Simulation summary

* gas-phase dissociation MgHEt⁺ → MgEt + H⁺: ωB97M-V//ωB97X-D3(BJ) (remark: not checked against measurements) 0 K dissociation energy 8.45 eV
* the reaction cyclo[CH2CH2CH2CH2CH2CH2]* → cyclo[CH2CH2CH2CH2CH2CH]* + H* on Ir(111): harmonic transition-state theory on optB88-vdW//rev-vdW-DF2 (remark: the same calculation in rev-vdW-DF2 missed its lab check on barriers) log10 k_fwd (s⁻¹) at 200 °C 6.1, log10 k_fwd (s⁻¹) at 300 °C 7.4, log10 k_fwd (s⁻¹) at 400 °C 8.2, log10 of the reverse reaction rate per site in s⁻¹ at unit coverages and 300 °C 6.9, log10 γ at 300 °C, γ = reaction probability per gas-surface collision -1.1